Calculated properties

the potassium tantalum niobium oxide K3TaNb2O9 (Cm, #8) (-1% biaxial strain in the (100) plane) was studied in MACE-MPA-0 (machine-learned potential), where its volume per atom equals 13 A^3/atom. Within PBEsol, Ti2BSn (P63/mmc, #194) is found to have a volume per atom of 16 A^3/atom. Within r2SCAN, the tin cadmium sulfide SnCdS2 (P4/mmm, #123) is found to have a volume per atom of 22 A^3/atom. ZnCd5S5Se (P2, #3) (+3% uniaxial strain along [001]) was studied in Stillinger-Weber (force field), where its volume per atom equals 25 A^3/atom. Within PBE, half-Heusler MnCoSb is found to have a volume per atom of 16 A^3/atom. ordered Sn0.5Ge0.5O (Cm, #8) was studied in rVV10, where its volume per atom equals 17 A^3/atom. Within PBE, Ta4OsFe2Ir intermetallic (R-3m, #166) (-1.2% uniaxial strain along [0001]) is found to have a volume per atom of 16 A^3/atom. Within MEAM (force field), Fe3Co2Mn (P4/mmm) (-3% biaxial strain in the (001) plane) is found to have a volume per atom of 12 A^3/atom.